## bare W(110), reaction Mo(NtBu)2(NMe2)2 → Mo(NtBu)2(NMe2)* + NMe2* (Mo(NtBu)2(NMe2)2 = bis(tert-butylimido)bis(dimethylamido)molybdenum) at a full inhibitor layer of ethanol (bound by EtOH → C2H5O* + ½ H2; 6.7 per nm²), 1.48 nm² cell, gas at 10 Pa
transition-state theory on rev-vdW-DF2//r²SCAN+rVV10 results
remark: not checked against measurements; a higher saddle may lie on the way; a product has no bond to the surface, and might desorb; an unconfirmed saddle; the inhibitors move aside, over an unknown barrier; with estimated vibrations
log₁₀ of the net reaction rate per surface site (s⁻¹) at 150 °C, side reactions ignored: -49.5
log₁₀ of the net reaction rate per surface site (s⁻¹) at 250 °C, side reactions ignored: -41.3
log₁₀ of the net reaction rate per surface site (s⁻¹) at 350 °C, side reactions ignored: -35.7

## non-crystalline Si₃N₄ with 4.3 surface NH₂ and 4.3 surface NH per square nanometer, reaction N-[C2H6ClSi]* + Hf(NMe2)4 → N-Hf(NMe2)3* + [C2H6ClSi]NMe2 (Hf(NMe2)4 = tetrakis(dimethylamido)hafnium) at a full inhibitor layer of dichlorodimethylsilane (bound by SiMe2Cl2 + H* → SiC2H6Cl* + HCl; 2.6 per nm²), less one molecule per cell,, at a gas pressure of 10 Pa, in a 1.16 nm² simulation cell
transition-state theory on rev-vdW-DF2//r²SCAN+rVV10 results
remark: not checked against measurements; a higher saddle may lie on the way; an unconfirmed saddle; its edge-sharing tetrahedra may be unusually reactive; one patch of a glass that a learned potential made; the slab has a lower form; with estimated vibrations
log₁₀ of the net reaction rate per surface site (s⁻¹) at 150 °C, side reactions ignored: -33.7
log₁₀ of the net reaction rate per surface site (s⁻¹) at 250 °C, side reactions ignored: -28.5
log₁₀ of the net reaction rate per surface site (s⁻¹) at 350 °C, side reactions ignored: -24.9

## clean Ru(0001), reaction Hf(NMe2)4 → Hf(NMe2)3* + NMe2* (Hf(NMe2)4 = tetrakis(dimethylamido)hafnium) at a full inhibitor layer of benzenethiol (bound by PhSH → C6H5* + S* + ½ H2; 1.9 per nm²), at a gas pressure of 10 Pa, in a 1.57 nm² simulation cell
transition-state theory on optB88-vdW//r²SCAN+rVV10 results
remark: not checked against measurements; an unconfirmed saddle; the inhibitors move aside, over an unknown barrier; the product can fall back, so it assumes a further step that takes 1 s; with estimated vibrations
log₁₀ of the net reaction rate per surface site (s⁻¹) at 150 °C, side reactions ignored: -17.2
log₁₀ of the net reaction rate per surface site (s⁻¹) at 250 °C, side reactions ignored: -16.3
log₁₀ of the net reaction rate per surface site (s⁻¹) at 350 °C, side reactions ignored: -16.9

## amorphous SiO2 with 4.1 OH per nm², reaction O-H* + Hf(NEtMe)4 → O-Hf(NEtMe)3* + HNEtMe (Hf(NEtMe)4 = tetrakis(ethylmethylamido)hafnium) at a full inhibitor layer of bis(dimethylamino)dimethylsilane (bound by SiMe2(NMe2)2 + H* → SiC4H12N* + C2H7N; 2.1 per nm²), less one molecule per cell,, 1.45 nm² cell, gas at 10 Pa
transition-state theory on r²SCAN+rVV10 results
remark: not checked against measurements; one patch of a glass that a learned potential made; the reference layer relaxed to a lower form; the slab has a lower form; with estimated vibrations
log₁₀ of the net reaction rate per surface site (s⁻¹) at 150 °C, side reactions ignored: 3.5
log₁₀ of the net reaction rate per surface site (s⁻¹) at 250 °C, side reactions ignored: 2.3
log₁₀ of the net reaction rate per surface site (s⁻¹) at 350 °C, side reactions ignored: 1.4

## bare Cu(111), reaction Ru(dmbd)(CO)3 → Ru(dmbd)(CO)2* + CO* (Ru(dmbd)(CO)3 = tricarbonyl(2,3-dimethylbutadiene)ruthenium) at a full inhibitor layer of pyridine (bound by pyridine → C5H4N* + ½ H2; 4.7 per nm²), 1.48 nm² cell, gas at 10 Pa
transition-state theory on optB88-vdW//r²SCAN+rVV10 results
remark: not checked against measurements; from a constrained structure, not a true saddle; the final products' energy is unknown; with estimated vibrations
log₁₀ of the net reaction rate per surface site (s⁻¹) at 150 °C, side reactions ignored: -36.3
log₁₀ of the net reaction rate per surface site (s⁻¹) at 250 °C, side reactions ignored: -30.1
log₁₀ of the net reaction rate per surface site (s⁻¹) at 350 °C, side reactions ignored: -25.8

## non-crystalline TiO₂ with 4.1 surface OH groups per square nanometer, reaction MoCp2H2 → MoH(C5H5)2* + H* (MoCp2H2 = bis(cyclopentadienyl)dihydridomolybdenum), at a gas pressure of 10 Pa, in a 1.46 nm² simulation cell
transition-state theory on optB88-vdW//r²SCAN+rVV10 results
remark: r2SCAN+rVV10 missed its lab check on sticking probabilities; one patch of a glass that a learned potential made; the product can fall back, so it assumes a further step that takes 1 s; with estimated vibrations
log₁₀ of the net reaction rate per surface site (s⁻¹) at 150 °C, side reactions ignored: -15.8
log₁₀ of the net reaction rate per surface site (s⁻¹) at 250 °C, side reactions ignored: -12.8
log₁₀ of the net reaction rate per surface site (s⁻¹) at 350 °C, side reactions ignored: -12.4
log₁₀ of the net reaction rate per surface site (s⁻¹) at 450 °C, side reactions ignored: -12.4

## bare Mo(110), reaction [C4H7O]* + Ru(EtCp)2 → EtCp* + [C4H7O]Ru(EtCp)* (Ru(EtCp)2 = bis(ethylcyclopentadienyl)ruthenium) at a full inhibitor layer of butanal (bound by butanal → C4H7O* + ½ H2; 5.9 per nm²), less one molecule per cell,, 1.54 nm² cell, gas at 10 Pa
transition-state theory on rev-vdW-DF2//r²SCAN+rVV10 results
remark: not checked against measurements; from a constrained structure, not a true saddle; the final products' energy is unknown; with estimated vibrations
log₁₀ of the net reaction rate per surface site (s⁻¹) at 150 °C, side reactions ignored: -68.2
log₁₀ of the net reaction rate per surface site (s⁻¹) at 250 °C, side reactions ignored: -55.4
log₁₀ of the net reaction rate per surface site (s⁻¹) at 350 °C, side reactions ignored: -46.7

## non-crystalline Ta₂O₅ with 4.7 surface OH groups per square nanometer, reaction O-H* + Mo(NMe2)4 → O-Mo(NMe2)3* + HNMe2 (with further changes of bonds; Mo(NMe2)4 = tetrakis(dimethylamido)molybdenum), at a gas pressure of 10 Pa, in a 1.27 nm² simulation cell
transition-state theory on rev-vdW-DF2//r²SCAN+rVV10 results
remark: this method missed its lab check on sticking probabilities; a spin crossing wasn't calculated; one patch of a glass that a learned potential made; other bonds change too; the path was followed in a higher electronic state; the slab has a lower form; with estimated vibrations
log₁₀ of the net reaction rate per surface site (s⁻¹) at 150 °C, side reactions ignored: 1.6
log₁₀ of the net reaction rate per surface site (s⁻¹) at 250 °C, side reactions ignored: 1.0
log₁₀ of the net reaction rate per surface site (s⁻¹) at 350 °C, side reactions ignored: 0.6
log₁₀ of the net reaction rate per surface site (s⁻¹) at 450 °C, side reactions ignored: 0.4

## non-crystalline HfO₂ with 6.7 surface OH groups per square nanometer, reaction O-H* + Hf(OtBu)4 → O-Hf(OtBu)3* + tBuOH (Hf(OtBu)4 = tetrakis(tert-butoxo)hafnium) at a full inhibitor layer of acetylacetone (enol) (bound by Hacac + OH* → C5H7O2* + H2O; 3.3 per nm²), at a gas pressure of 10 Pa, in a 1.19 nm² simulation cell
transition-state theory on rev-vdW-DF2//r²SCAN+rVV10 results
remark: not checked against measurements; crowded by its periodic images; from a constrained structure, not a true saddle; one patch of a glass that a learned potential made; the final products' energy is unknown; with estimated vibrations
log₁₀ of the net reaction rate per surface site (s⁻¹) at 150 °C, side reactions ignored: -50.7
log₁₀ of the net reaction rate per surface site (s⁻¹) at 250 °C, side reactions ignored: -42.6
log₁₀ of the net reaction rate per surface site (s⁻¹) at 350 °C, side reactions ignored: -37.1

## Si(100)-(2×1) with two H per dimer, one on each dimer atom, reaction Si-H* + TiBr4 → Si-TiBr3* + HBr, at a gas pressure of 10 Pa, in a 1.18 nm² simulation cell
transition-state theory on r²SCAN+rVV10 results
remark: this method missed its lab check on sticking probabilities; with estimated vibrations
log₁₀ of the net reaction rate per surface site (s⁻¹) at 150 °C, side reactions ignored: -16.0
log₁₀ of the net reaction rate per surface site (s⁻¹) at 250 °C, side reactions ignored: -13.1
log₁₀ of the net reaction rate per surface site (s⁻¹) at 350 °C, side reactions ignored: -11.1
log₁₀ of the net reaction rate per surface site (s⁻¹) at 450 °C, side reactions ignored: -9.6

## hydroxylated m-ZrO₂(-111) with 4.5 × 10¹⁴ bridging OH/cm², reaction MoCl5 → MoCl4* + Cl* at a full inhibitor layer of bis(dimethylamino)dimethylsilane (bound by SiMe2(NMe2)2 + H* → SiC4H12N* + C2H7N; 2.3 per nm²), at a gas pressure of 10 Pa, in a 1.33 nm² simulation cell
transition-state theory on rev-vdW-DF2//r²SCAN+rVV10 results
remark: not checked against measurements; from a constrained structure, not a true saddle; the final products' energy is unknown; the reference layer relaxed to a lower form; with estimated vibrations
log₁₀ of the net reaction rate per surface site (s⁻¹) at 250 °C, side reactions ignored: -35.6
log₁₀ of the net reaction rate per surface site (s⁻¹) at 400 °C, side reactions ignored: -27.7
log₁₀ of the net reaction rate per surface site (s⁻¹) at 550 °C, side reactions ignored: -22.7

## clean C54-TiSi₂(001), reaction AcOH → C2H3O2* + H* (by C-H scission; AcOH = acetic acid), at a gas pressure of 10 Pa, in a 1.57 nm² simulation cell
transition-state theory on optB88-vdW//r²SCAN+rVV10 results
remark: r2SCAN+rVV10 missed its lab check on sticking probabilities; assumes that the H is carried off; includes a rearrangement of the surface; other bonds change too; the slab has a lower form; with estimated vibrations
log₁₀ of the net reaction rate per surface site (s⁻¹) at 150 °C, side reactions ignored: -5.1
log₁₀ of the net reaction rate per surface site (s⁻¹) at 250 °C, side reactions ignored: -1.6
log₁₀ of the net reaction rate per surface site (s⁻¹) at 350 °C, side reactions ignored: 0.7
log₁₀ of the net reaction rate per surface site (s⁻¹) at 450 °C, side reactions ignored: 1.3

## clean Co(0001), reaction Ru(EtCp)2 → C14H17Ru* + H* (by C-H scission; Ru(EtCp)2 = bis(ethylcyclopentadienyl)ruthenium) at a full inhibitor layer of butanal (bound by butanal → C4H7O* + ½ H2; 6.1 per nm²), at a gas pressure of 10 Pa, in a 1.47 nm² simulation cell
transition-state theory on optB88-vdW//r²SCAN+rVV10 results
remark: not checked against measurements; a structure isn't fully relaxed; from a constrained structure, not a true saddle; the final products' energy is unknown; the inhibitors move aside, over an unknown barrier; with estimated vibrations
log₁₀ of the net reaction rate per surface site (s⁻¹) at 150 °C, side reactions ignored: -43.7
log₁₀ of the net reaction rate per surface site (s⁻¹) at 250 °C, side reactions ignored: -35.6
log₁₀ of the net reaction rate per surface site (s⁻¹) at 350 °C, side reactions ignored: -30.1

## amorphous WO₃ with an OH density of 4.1 nm⁻², as a model of native W oxide, reaction O-H* + Hf(NMe2)4 → O-Hf(NMe2)3* + HNMe2 (Hf(NMe2)4 = tetrakis(dimethylamido)hafnium) at a full inhibitor layer of acetic acid (bound by AcOH + OH* → C2H3O2* + H2O; 3.4 per nm²), at a gas pressure of 10 Pa, in a 1.46 nm² simulation cell
transition-state theory on r²SCAN+rVV10 results
remark: not checked against measurements; from a constrained structure, not a true saddle; may be too low, as electrons probably enter the slab's coarsely sampled conduction band; one patch of a glass that a learned potential made; the true top may be higher; with estimated vibrations
log₁₀ of the net reaction rate per surface site (s⁻¹) at 150 °C, side reactions ignored: 2.8
log₁₀ of the net reaction rate per surface site (s⁻¹) at 250 °C, side reactions ignored: 1.2
log₁₀ of the net reaction rate per surface site (s⁻¹) at 350 °C, side reactions ignored: 0.2

## non-crystalline Al₂O₃ with 7.2 surface OH groups per square nanometer, reaction Mo(C6H6)2 → Mo(C6H6)* + C6H6 at a full inhibitor layer of acetylacetone (enol) (bound by Hacac + OH* → C5H7O2* + H2O; 3.6 per nm²), at a gas pressure of 10 Pa, in a 1.11 nm² simulation cell
transition-state theory on r²SCAN+rVV10 results
remark: not checked against measurements; a higher saddle may lie on the way; a structure isn't fully relaxed; from a constrained structure, not a true saddle; one patch of a glass that a learned potential made; the slab has a lower form; with estimated vibrations
log₁₀ of the net reaction rate per surface site (s⁻¹) at 150 °C, side reactions ignored: -47.7
log₁₀ of the net reaction rate per surface site (s⁻¹) at 250 °C, side reactions ignored: -38.4
log₁₀ of the net reaction rate per surface site (s⁻¹) at 350 °C, side reactions ignored: -32.1

## clean TiN(100), reaction Ru(EtCp)(dmpd) → Ru(dmpd)* + EtCp* (Ru(EtCp)(dmpd) = (2,4-dimethylpentadienyl)(ethylcyclopentadienyl)ruthenium) at a full inhibitor layer of butanal (bound by butanal → C4H7O* + ½ H2; 5.6 per nm²), less one molecule per cell,, at a gas pressure of 10 Pa, in a 1.78 nm² simulation cell
transition-state theory on r²SCAN+rVV10 results
remark: not checked against measurements; a structure isn't fully relaxed; a surface atom is drawn up, over an unknown barrier; from a constrained structure, not a true saddle; its electronic state is in doubt; the final products' energy is unknown; with estimated vibrations
log₁₀ of the net reaction rate per surface site (s⁻¹) at 150 °C, side reactions ignored: -73.2
log₁₀ of the net reaction rate per surface site (s⁻¹) at 250 °C, side reactions ignored: -59.5
log₁₀ of the net reaction rate per surface site (s⁻¹) at 350 °C, side reactions ignored: -50.1